Simulation summary

Calculations on cubic PrNiSb (F-43m) with HSE06 (remark: 4f levels left out) yield a computed band gap of 0.54 eV.
Calculations on monoclinic KBaLaTi<sub>2</sub>ReO<sub>9</sub> (Cm) with r2SCAN+U yield a computed band gap of 0.68 eV.
With r2SCAN+rVV10, we obtain for monoclinic NbAsO<sub>3</sub> (P2<sub>1</sub>/m) a computed band gap of 0.11 eV.
Calculations on monoclinic LiCaP (Pm) with LAK yield a computed band gap of 1.72 eV.
Calculations on orthorhombic Ta<sub>4</sub>MnFe<sub>2</sub>Co<sub>3</sub>Si<sub>2</sub> (Amm2) with r²SCAN yield a computed band gap of 0.00 eV.
Experimentally, SiO2 (phase not stated) has a band gap of 9.0 eV (indirect). Calculations on cubic silica (Ia-3d) with HSE06 yield a computed band gap of 7.58 eV.
With r2SCAN+rVV10, we obtain for Cu2Hg2SiSe5 (P21) a computed band gap of 0.23 eV.
With r²SCAN, we obtain for GdZrO4 (P1) a computed band gap of 0.74 eV.